[r²SCAN0] LiRaCl3 (space group Pnma) (remark: the crystal is unstable): span of the voltage stability range referenced to Li = 4.16 V
[r²SCAN0] ordered Cs0.5Li0.5Cl (space group P4/nmm) (remark: the crystal is unstable): span of the voltage stability range referenced to Li = 4.11 V